Simulation summary

r2SCAN shifted to the HSE06 gap+SOC predicts that RbNa3Ag2Bi2 (Pm) has a theoretical absorption edge offset above E_g of 0.21 eV, a direct absorption edge (α = 10 μm⁻¹) of 1.24 eV, a 589 nm absorption coefficient due to k-conserving transitions of 42 per μm and an ideal PCE at 0.5 μm absorber thickness (direct transitions only) of 10.8 %.
r2SCAN+rVV10 shifted to the HSE06 gap gives Al1 Hg2 K1 Se4 (I222) a theoretical absorption edge offset above E_g of 0.52 eV, a direct absorption edge (α = 10 μm⁻¹) of 3.18 eV, a 589 nm absorption coefficient due to k-conserving transitions of 0.00 per μm and an ideal PCE at 0.5 μm absorber thickness (direct transitions only) of 11.3 %.
r2SCAN shifted to the HSE06 gap gives Al1 Cr1 Mg1 S4 (Imma) a theoretical absorption edge offset above E_g of 0.39 eV, a direct absorption edge (α = 10 μm⁻¹) of 2.99 eV, a 589 nm absorption coefficient due to k-conserving transitions of 0.00 per μm and an ideal PCE at 0.5 μm absorber thickness (direct transitions only) of 8.9 %.
r2SCAN shifted to the HSE06 gap gives Ag1 Cu1 O2 (I4122) a theoretical absorption edge offset above E_g of 0.28 eV, a direct absorption edge (α = 10 μm⁻¹) of 1.77 eV, a 589 nm absorption coefficient due to k-conserving transitions of 99 per μm and an ideal PCE at 0.5 μm absorber thickness (direct transitions only) of 22.8 %.